Crystal & Space group & System & Method & Remark & Result \\
\hline
Sb4BO6(BO3) & P21 & - & DFT-HSE06 & without LO-TO splitting & highest phonon wavenumber at q = 0 (without LO–TO splitting) 1431 1/cm \\
HfSc$_{2}$MgDy$_{6}$S$_{14}$ & P2/m, #10 & - & r2SCAN+rVV10 & - & modulus of rigidity 38 GPa; Young's modulus (Y) 96 GPa \\
beryllium titanium oxide BeTiO$_{3}$ & R-3c, #167 & - & r2SCAN+rVV10 & - & modulus of rigidity 131 GPa; Young's modulus (Y) 333 GPa \\
InSbS3 & R3m & - & r2SCAN+rVV10 & - & compression modulus 38 GPa \\
Ba$_{2}$PI & R-3m, #166 & temperature: 300, bands: hse06, carriers: holes, doping: 19 & AMSET without the carriers' screening of phonons (r2SCAN's bands fitted to HSE06's, with spin-orbit coupling) & - & μ$_{p}$ at room temperature from AMSET 1 cm²/(V s); hole mobility μ$_{h}$ at room temperature along the second-highest-mobility axis (AMSET) 1 cm²/(V s); fraction of hole scattering due to polar phonons in the pure crystal at room temperature 96 %; hole POP scattering rate at room temperature (undoped crystal) 329.8 per ps; hole mobility at p = 10¹⁹ cm⁻³ and 300 K (AMSET) 1 cm²/(V s); electrical conductivity σ computed with AMSET for 10¹⁹ cm⁻³ hole doping at room temperature 2 S/cm \\
ordered Mg$_{0.5}$Cd$_{0.5}$Sb$_{2}$ & F222, #22 & - & r2SCAN+rVV10 & - & crystallographic density D$_{x}$ 5.57 g cm⁻³; energy relative to competing phases 30 meV atom⁻¹; E$_{coh}$ per atom 2.51 eV per atom \\
YCuO2 & R-3m & temperature: 300 & Boltzmann equation in PET-MAD, on a structure that the potential relaxed and DFT didn't & - & coherence fraction κ$_{C}$/κ$_{L}$ at room temperature (MLIP, BTE) 0.52 %; 4-phonon scattering normalised by total scattering for heat-transporting modes at room temperature (phonon Boltzmann equation, MLFF) 17.4 %; phonon MFP at 50% of cumulative κ$_{L}$ at room temperature from the Boltzmann transport equation with an MLIP 142.0 nm; MLIP lattice thermal conductivity in the a direction at room temperature from the phonon BTE 19.62 W/(m·K); κ$_{L}$ along b at room temperature (BTE, MLIP) 19.62 W/(m·K); lattice contribution to the c-axis thermal conductivity at room temperature from Boltzmann transport theory with a machine learning potential (MLP) 24.82 W/(m·K) \\
YB2C4 & Cmmm & - & DFT-r2SCAN & - & net spin moment 0.0 μ_B/atom \\
Hf$_{4}$CN$_{3}$ & Pmmm, #47 & - & DFT-PBEsol & - & V/N 12 Å^3/atom \\
AcHO & R-3m, #166 & - & DFT-HSE06 & - & theoretical smallest direct gap 4.87 eV \\
potassium strontium tantalum oxide KSr$_{2}$Ta$_{3}$O$_{9}$ & P4/mmm, #123 & - & DFT-r2SCAN & - & V/N 13 Å^3/atom \\
zinc indium fluoride ZnInF$_{3}$ & P6$_{3}$/mmc, #194 & (11-26) facet & DFT-r2SCAN & - & specific surface energy 0.3 J/m² \\
Nb3V3O8 & P2/m & - & r2SCAN+U & - & theoretical smallest direct gap 1.18 eV \\
iron nickel arsenide FeNiAs$_{6}$ & Pn-3, #201 & - & DFT-r2SCAN & - & V/N 17 Å^3/atom \\
calcium scandium telluride CaScTe$_{2}$ & R-3m, #166 & - & DFT-r2SCAN & - & net spin moment 0.0 μ_B/atom \\
sodium lutetium oxide Na$_{2}$LuO$_{2}$ & P-3m1, #164 & - & r2SCAN+rVV10 & - & modulus of rigidity 24 GPa; Young's modulus (Y) 62 GPa \\
CaB$_{2}$C$_{14}$ & Fmm2, #42 & - & DFT-r2SCAN & - & V/N 12 Å^3/atom \\
iron beryllium silicide Fe$_{2}$BeSi$_{3}$ & P-3m1, #164 & - & DFT-r2SCAN & - & V/N 10 Å^3/atom \\
sodium palladium oxide Na$_{4}$Pd$_{2}$O & P4/nmm, #129 & spin-orbit: if heavy & phonons alone in r2SCAN, at 300 K & - & phonon-limited electrical resistivity at room temperature (r2SCAN, including any spin-orbit correction) 9.24 uOhm cm; electron λ$_{mfp}$ (300 K, r2SCAN, any SOC correction applied) 27.3 nm \\
silver phosphide AgP$_{3}$ & I-42d, #122 & (211) facet & DFT-r2SCAN & - & specific surface energy 0.5 J/m² \\
lanthanum gadolinium copper oxide LaGdCuO$_{4}$ & Pbcm, #57 & - & r2SCAN+U & - & heat of formation -2.9 eV per atom \\
MoTe$_{3}$O$_{9}$ & P31c, #159 & - & DFT-PBEsol & - & compression modulus 48 GPa \\
Sc-Rh-Al compound Sc$_{3}$Rh$_{4}$Al & P4/nmm, #129 & - & DFT-r2SCAN & - & V/N 16 Å^3/atom \\
MgAl2Te4 & I-4 & - & MPB, on r2SCAN+rVV10 with the gap of HSE06 & - & minimum wavelength for anomalous GVD in a waveguide 752 nm \\